Computed values

DFT (r2SCAN) run on V2Mo8Al in C2/m finished: CIE 1976 lightness = 82, CIE 1976 a* coordinate = 1, color parameter b* = 2, chroma C* = 2
DFT (r2SCAN) run on Au1 P2 Sc6 Se3 in C2/m, monoclinic finished: CIE 1976 lightness = 60, CIE 1976 a* coordinate = 7, color parameter b* = -2, chroma C* = 7
r²SCAN+U run on Ba2 Mn1 O6 Sc1 in Fm-3m, cubic finished: CIE 1976 lightness = 44, CIE 1976 a* coordinate = 2, color parameter b* = -9, chroma C* = 9
DFT (r2SCAN) run on Ga3 Ni4 Sn1 Sr2 in P-4m2, tetragonal finished: CIE 1976 lightness = 82, CIE 1976 a* coordinate = 0.00, color parameter b* = 10, chroma C* = 10
DFT (r2SCAN) run on Cu1 Sb5 Ti10 in I422, tetragonal finished: CIE 1976 lightness = 71, CIE 1976 a* coordinate = 5, color parameter b* = 1, chroma C* = 5
DFT (r2SCAN) run on La2Rh3As in R-3m finished: CIE 1976 lightness = 78, CIE 1976 a* coordinate = 2, color parameter b* = 5, chroma C* = 5
DFT (r2SCAN) run on Be4 Cr1 Ir1 in F-43m, cubic finished: CIE 1976 lightness = 75, CIE 1976 a* coordinate = -3, color parameter b* = 3, chroma C* = 4
DFT (r2SCAN) run on Au1 Ba2 Sr2 in P4/mmm, tetragonal finished: CIE 1976 lightness = 81, CIE 1976 a* coordinate = 5, color parameter b* = 8, chroma C* = 9
r²SCAN+rVV10 run on Bi2 Ga1 La1 in P4/mmm, tetragonal finished: CIE 1976 lightness = 85, CIE 1976 a* coordinate = 1, color parameter b* = 4, chroma C* = 4
DFT (r2SCAN) run on In1 La2 Y2 in R-3m, rhombohedral finished: CIE 1976 lightness = 84, CIE 1976 a* coordinate = 1, color parameter b* = 0.00, chroma C* = 1
DFT (r2SCAN) run on Al1 Sc3 Zr4 in Immm, orthorhombic finished: CIE 1976 lightness = 80, CIE 1976 a* coordinate = 0.00, color parameter b* = -2, chroma C* = 2
DFT (r2SCAN) run on Ce1 Cu2 K1 P2 in P-3m1, trigonal finished: CIE 1976 lightness = 67, CIE 1976 a* coordinate = 2, color parameter b* = 4, chroma C* = 4
DFT (r2SCAN) run on Al1 Ga1 Pt4 Sc2 in P4/mmm, tetragonal finished: CIE 1976 lightness = 77, CIE 1976 a* coordinate = 15, color parameter b* = 26, chroma C* = 30
DFT (r2SCAN) run on B2 Ga1 Ru5 Zr2 in P4/mbm, tetragonal finished: CIE 1976 lightness = 74, CIE 1976 a* coordinate = 2, color parameter b* = -2, chroma C* = 3
DFT (r2SCAN) run on Mo1 Te2 Zr6 in P-62m, hexagonal finished: CIE 1976 lightness = 78, CIE 1976 a* coordinate = 2, color parameter b* = 2, chroma C* = 3
r²SCAN+rVV10 run on Cs2CuAmCl6 in Fm-3m finished: CIE 1976 lightness = 35, CIE 1976 a* coordinate = -1, color parameter b* = -5, chroma C* = 5